RuF3⁺ + OH + 2e⁻ channel in electron ionization of gas-phase RuF3(OH)
functional: CCSD(T)//ωB97X-D3(BJ)
remark: not checked against measurements; a ground state's spin is unsure
thermochemical threshold energy at 0 K: 13.49 eV